DFT-PBEsol predicts that Sc8Si5C [I-4] (remark: doubtful: the cell and its end members may not have kept one structure) has an excess enthalpy over a mechanical mixture of I-43d Sc4C3 and I-43d Sc4Si3 of 75.82 meV per atom.
DFT-HSE06 gives Sc8Si3C3 [#5] (remark: doubtful: the cell and its end members may not have kept one structure) an excess enthalpy over a mechanical mixture of I-43d Sc4C3 and I-43d Sc4Si3 of 142.5 meV per atom.